Within DFT (r2SCAN), ScSCl in Pmmn is found to have a cell volume per atom of 24.2 Å³ per atom.